With HSE06-D3(BJ)//r²SCAN+rVV10, we obtain for the etch step (*Ge)(*GeH)(*Si)Si(OH) + HCl(g) → (*GeH)(*Si)SiCl(OH) + *GeH (HCl breaking the Si-Ge back bond) on slab of Si0.5Ge0.5(100) with OH and H bonded to the Si and Ge atoms of each dimer, respectively, on alternating sides of the row (reacting Si initially bonded to O (1.66 Å), Si (2.36 Å), Ge (2.39 Å) and Ge (2.47 Å), breaking the 2.39 Å bond, cell area 1.22 nm²) (remark: not checked against measurements; one random arrangement of the alloy) an adsorption energy ΔE_ads of the unreacted species (more negative = more strongly bound) of -0.51 eV and a product energy relative to the separated reactants of -0.32 eV.

Calculations on an As vacancy near the pseudomorphic In0.5Al0.5As/In0.5Ga0.5As(001) interface (distance into In0.5Ga0.5As from interface 1: 3.7 Å, first coordination shell of 2 Ga and 2 In) with HSE (remark: one site in one model; one charge is only metastable; this method missed its lab check; includes rebonding) yield a mass-weighted displacement ΔQ between charge states +3 and +1 of 18.1 amu^½ Å.

With HSE06 on r²SCAN+rVV10 geometries, we obtain for wurtzite Al0.67Sc0.33N with 2.08% Hf on the cation sublattice and 2.08% C on the anion sublattice (fully relaxed, one Al31Sc16HfCN47 SQS, lowest unconstrained polarization switching pathway found for 48 f.u.) (remark: not checked against measurements) a transition-state energy for polarization switching, relative to the initial polar state of 62.6 meV per formula unit.

Calculations on the etch step (*O)2SiF2 + Cl2(g) → (*O)SiClF2 + *OCl (Cl2 breaking the Si-O back bond; once the site has reacted with 1 HF) on α-cristobalite SiO2(101) with 4.9 F per nm² (1.63 nm² cell) with HSE06-D3(BJ)//r²SCAN+rVV10 with a ωB97M-V cluster correction (remark: r2SCAN+rVV10 missed its lab check on barriers; a higher saddle may lie on the way; a lower path may exist) yield an activation energy from the adsorbed state of 3.36 eV, a transition-state energy minus the sum of the isolated reactant energies of 3.10 eV, an activation energy of the reverse reaction of 1.98 eV and an overall reaction barrier, taken as the greatest climb from any state to one after it of 3.36 eV.

Calculations on the reaction O(g) → O(surface) on monolayer-H-terminated 4H-SiC(000-1), one H per surface C atom, after adsorbing 2.0 O per nm² (0.98 nm² supercell) with HSE06//r²SCAN+rVV10 (remark: r2SCAN+rVV10 missed its lab check on metals; a rebuilt layer, which a real surface needn't reach; on the hexagonally stacked one of this polytype's two terraces) yield an integral reaction energy at this coverage, averaged from zero coverage of -4.68 eV.

With r²SCAN+rVV10, we obtain for MoCl5 adsorbed on Si(100)-(2×1), with one F on each dimer atom (coverage 0.85 per nm², reacted: split into MoCl4 (on Si) and Cl (on Si), 1 Mo-Cl bond opened) (remark: not checked against measurements; other products may be lower) a reactive adsorption energy from the gas (negative if exothermic) of -0.75 eV.

Calculations on Sb migration by the vacancy mechanism in NbC in Fm-3m (on C's site, paired with a vacancy of C, rich limits set by the pure elements or spontaneous vacancies, ignoring other compounds) with optB86b-vdW on r²SCAN geometries (remark: the same calculation in r2SCAN missed its lab check; diffusion in real samples may be far faster) yield a Nb-rich activation energy for diffusion via equilibrium vacancies of 3.18 eV and a C-rich activation energy for diffusion via equilibrium vacancies of 3.31 eV.

Calculations on Sc_B in Al7BN8 in Cm (chemically ordered alloy) with DD-RSH-CAM (remark: this charge state isn't settled) yield a d_min(Sc–N), q = 0 of 2.06 Å, an off-centre displacement of the Sc atom at charge 0 of 0.17 Å, a d_min(Sc–N), q = -2 of 2.05 Å, an off-centre displacement of the Sc atom at charge -2 of 0.16 Å, a d_min(Sc–N), q = -4 of 2.04 Å and an off-centre displacement of the Sc atom at charge -4 of 0.15 Å.

Calculations on the band of the Ga-O stretch of OH bonded to Ga (one mode per cell) at the reacting site before the step O-AlCl2* + H2O → O-AlCl(OH)* + HCl (earlier: AlCl3 monomer binds at O-H and loses Cl as HCl) on amorphous InGaZnO4 with 6.9 OH/nm² (1.2 nm² surface cell) with GGA-PBEsol (remark: one small patch, and a learned potential made the glass) yield an average interatomic distance in the bonds that stretch of 1.823 Å.

Calculations on a random distribution of W on the Ir sublattice of IrAl in Pm-3m (Ir-site fraction 12%, overall site fraction 6.1/100, no phonons, direction-averaged) with LDA + Kubo-Greenwood on PBEsol geometries (remark: spin-orbit coupling, which is left out, would probably raise it) yield a ρ0 of 81.7 μΩ cm and a specific residual resistivity of the defects ρ0/c of 13 μΩ cm per % of sites.

With LC-ωPBE-D3(BJ)/SMD//B3LYP-D4, we obtain for the aqueous cleavage of the Si-O bond of Si(NH2)2(OH)-OSiH3 (a cluster model of silicon oxynitride) by H2PO4⁻ (3 further explicit waters, etchant at 1 mol/L, associative path) (remark: this method missed its lab check) a free energy of the pre-reaction complex with respect to the isolated reactants at 25 °C of 7.2 kJ/mol, a G(TS1) − G(separated reactants) for Si–O bond formation with H transfer at 25 °C of 31.6 kJ/mol, a ΔG(INT) vs. separated reactants (adduct, 25 °C) of -30.3 kJ/mol, a ΔG_TS2 (Si-O breaking + H transfer, T = 25 °C, relative to the free reactants) of 29.9 kJ/mol and a ΔG(separated reactants → product complex) at 25 °C of 10.1 kJ/mol.

With r²SCAN, we obtain for the recoil ejection of AlF from the surface of F/Al(111) at a coverage of 10.9 atoms/nm² (kick along the outward normal to the group AlF as a whole with ligands that it shared with its neighbours, which has 6 Al-Al and 1 F-Al bonds to the surface and whose Al lies 4.28 Å below the highest atom, 0.83 nm² cell at 0 K) a mean Al-Al anchoring bond length, pre-kick of 2.87 Å, a pre-recoil F–Al bond distance between the kicked species and the surface of 1.80 Å, a r(Al–F) within the group, before the kick of 1.91 Å, a total QTAIM charge of the group prior to recoil of -0.44 e, a q(Al) of the kicked atom (Bader partitioning, before recoil) of 0.49 e and a mean Bader charge ⟨q_Al⟩ of its bonding partners before the recoil of 0.43 e.

With HSE06 ΔSCF on r²SCAN geometries, we obtain for the (Al_Zn–V_Zn) defect complex in sphalerite (ZnS) (charge -1, atom: Al with 4 S at 2.21 to 2.30 Å, part of the defect) (remark: such values missed their lab check, which had only other elements) a ΔEB(Al 2p) relative to Al_Zn (q = +1) of -0.94 eV.

Calculations on the reaction SiH3CH3* → CH3* + SiH3* on Si-terminated tetragonal MoSi2(112) precovered with 12.1 O per nm² (supercell area of 1.24 nm²) with harmonic transition-state theory on RPBE//rev-vdW-DF2 (remark: the layer has a lower arrangement that the search missed; the surface itself rearranges; may include a further rebuilding of the surface; only an estimate, as no saddle converged) yield a log10(sr) at 300 °C, with sr the reactive sticking coefficient without blocking by the layer of -20.7.

With BEEF-vdW on rescaled rev-vdW-DF2 geometries, we obtain for an interstitial O atom beneath the ScSi(010) surface with Sc termination (axes c < a < b, 1.7×10¹⁴ O atoms/cm², most stable site 2.15–4.3 Å deep) (remark: the same calculation in rev-vdW-DF2 missed its lab check on pure metals; run without spin, though it may be magnetic) an absorption energy (O referenced to gas-phase H2O − H2, negative = exothermic) of -1.09 eV and an energy relative to the O adatom of 0.32 eV.

With HSE06-D3(BJ)//r²SCAN+rVV10, we obtain for the etch step HF(g) → F (on 1 Zr) + H (on 1 O), with the surface's Zr-O formed, and Zr-O parted (HF splitting its H-F bond, starting over Zr and O) on clean (001) face of ZrO2 in the monoclinic phase (cell area 1.07 nm²) (remark: the surface is metastable, as it has a lower form) a calculated band gap of the thin slab before the reaction step, including surface states of 5.05 eV, a vacuum-referenced highest occupied eigenvalue of the slab prior to the step of -8.05 eV, a lowest unoccupied level of the slab relative to the vacuum level before reaction of -3.00 eV and a calculated HOMO–LUMO gap of the thin slab with the reaction products adsorbed, including surface states of 5.02 eV.

With B3LYP-D4/C-PCM, we obtain for the third intermediate in the aqueous cleavage of the Si-N bond of Si(NHSiH3)2(NH2)-NHSiH3 (a cluster model of silicon nitride) by HF2⁻ with NH4⁺ (3 further explicit waters, etchant at 1 mol/L, its parts already together, associative path; at this point: adduct) a Si–N_LG distance (LG: leaving group) of 2.019 Å, a d(Si–F) of the new bond of 1.742 Å and an entering group–reaction centre–leaving group bond angle of 179 degrees.

With GGA-PBEsol, we obtain for Ge solute at the Σ5(310)[001] STGB in fcc Rh (area per solute atom of 0.91 nm²) (remark: only its sign in r2SCAN was checked against measurements) a Rice-Wang ΔW_sep per solute, no solute migration to a better surface site after cleavage (< 0 embrittling) of -0.91 eV.

With r²SCAN-D4/SMD//B3LYP-D4 with no outer waters, we obtain for the aqueous conversion of [Ba(C6H6O7)(H2O)8] (distorted bicapped square antiprismatic, singlet, ligand bound by 1 alcohol OH and 1 carboxyl O, protonated at carboxyl O and coordinated alcohol O) to [Ba(C6H6O7)(H2O)7] (capped square antiprismatic, singlet, ligand bound by 2 carboxyl O, protonated at alcohol O and carboxyl O) (balanced by liquid water; ligand, in any protonation state: citrate) (remark: not checked against measurements) a standard Gibbs free energy change at 25 °C of -22.6 kJ/mol.

With ωB97X-D3(BJ), we obtain for the metathesis reaction GaH(C2H5)2 + BH3 → GaH2(C2H5) + BH2CH2CH3 in the gas phase a Ga–C interatomic distance for the bond that reacts in the first reactant of 1.97 Å, a Mayer bond order in reactant 1 of the Ga–C bond involved in the reaction of 1.01, a Hirshfeld atomic charge on gallium in reactant 1 of 0.46 e, a d(B–H) of the reacting bond in the second reactant of 1.20 Å, a Mayer bond order of the second reactant's reacting boron–hydrogen bond of 0.98 and a Hirshfeld charge of the boron atom in the second reactant of 0.18 e.

Calculations on the Ta_Ru-C_i pair in Ru in P6_3/mmc (4.55 Å pair in a 96-site cell, 1 host atom common to both first shells, C–Ru coordination number 6) with r²SCAN yield a change in relaxation volume upon pair formation of 0.0 Å^3, a largest shift in position of any host atom of 0.13 Å, a net Bader charge of tantalum of 1.35 e, a closest Ta-Ru contact of 2.62 Å, an off-centre shift of tantalum relative to its lattice site of 0.04 Å and a net Bader charge of carbon of -0.83 e.

With r²SCAN, we obtain for (Sc, P) co-doped monoclinic HfO2 (P21/c) with 3.12% Sc and 3.12% P on the cation sites (no applied stress, one SQS realization with cell contents Hf30ScPO64) an average clamped static dielectric constant of 17.3, an ε_min^S (static, smallest principal value) of 14.9, an intermediate principal component of the static permittivity tensor (clamped) of 17.7 and a highest principal static k value at fixed strain of 19.3.

Calculations on K_Mg in ordered Mg0.125Zn0.875Se in F-43m (chemically ordered alloy) with r²SCAN with HSE06 band edges + a polaron self-interaction correction (remark: this method missed its lab check on levels) yield a ZPL (e⁻ capture at q = 0) of 1.53 eV, a lattice relaxation energy for electron capture by the 0 charge state of 0.28 eV, a ⟨ħω⟩ (e⁻ capture, initial q = 0) of 24 meV, a lower-bound Huang-Rhys factor for capture of an electron by the defect with charge 0 of 11.8, a classical NMP barrier (e⁻ capture, initial charge state 0) of 1.39 eV and a FWHM at 300 K of the luminescence from electron capture by a centre of charge 0 of 0.29 eV.

Calculations on Ca on In's site in bixbyite In2O3 in Ia-3 (on the In site with 6 O neighbours at a mean 2.18 Å, net spin 1 μB at charge 0 and 0 μB at charge -1) with HSE (remark: the same atoms are lower as another defect; the host also self-traps holes; such energies were too low in their lab check) yield a vertical absorption energy for exciting a valence band electron to the defect at charge 0 of 1.83 eV.